| Crystal | Symmetry | System | Method | Computed E_gap [eV] | observed |
|---|---|---|---|---|---|
| LaGe | Cmcm | - | HSE06 hybrid DFT | 0.00 | LaGe (Pnma): band gap 0 eV (metallic, no gap) |
| Ca2Ni3As | R-3m | +2.4% shear strain between [0001] and [11-20] | r2SCAN meta-GGA | 0.00 | - |
| ramsdellite titanium(IV) oxide | - | +2% biaxial strain in the (100) plane | GLLB-SC | 4.56 | TiO2 (TiO2(B)): band gap 3.0 eV (n-type) |
| LiNbO3-type zinc tin trioxide | - | +1.2% uniaxial strain along [1-100] | SCAN+rVV10 | 1.86 | unstrained ZnSnO3 (R3c): band gap 3.4 eV |
| CdSbI | P21/m | - | HSE06+D3(BJ) | 0.60 | - |
| TaNbC2 | P2/m | P4/mmm order | GGA-PBEsol | 0.00 | - |
| PF3 | Ama2 | -0.75% biaxial strain in the (100) plane | LC-ωPBE | 13.11 | - |
| C5H10N2O5 | C2/c | - | DD-r2SCANH | 9.01 | - |
| Ga7AlTe3Se5 | P3m1 | at 4 GPa | HSE06+D3 | 0.95 | - |
| VFe2Al | P4/mmm | - | WC | 0.00 | - |
| V3Cr5 | P4/mmm | -1% biaxial strain in the (110) plane | rMS-RPBEl | 0.00 | - |
| VF4 | P21/c | spins ferromagnetic | TPSSh | 2.33 | - |